Formula, Functional, Remark, Ec − EF at the interface [eV], EF − Ev at the interface [eV]
hexagonal Zr(10-10) deposited on hexagonal GaN(10-10), r2SCAN+rVV10 with HSE06 band edges, this method failed a lab check: a barrier's change between two metals on one substrate, 1.16, 2.04
Pnma Co2Si(001) on I4/mmm Ca4Bi2O(001), r2SCAN+rVV10 with HSE06 band edges, this method failed a lab check: a barrier's change between two metals on one substrate, 0.735, 0.188